Formula  Space group  Theory  Magnetization M [μB per atom]
SbBrCl6  C2/m  optB86b-vdW  0.00